Calculated properties

CsAg<sub>2</sub>F<sub>6</sub> (I422) was studied in r²SCAN, where its V/N equals 17.9 Å³ per atom.
Within r²SCAN, Na2AgNbO2 (P-6m2) is found to have a V/N of 13.9 Å³ per atom.